Simulation summary

Q: What does RPBE give for MnP-type NiSi with Mn substituted on Ni sites at the (110) twin boundary (1 solute atom per 0.68 nm²) (remark: not checked against measurements)?
A: The segregation energy from a substitutional site in bulk NiSi (negative if bound) (most stable site) is -0.07 eV.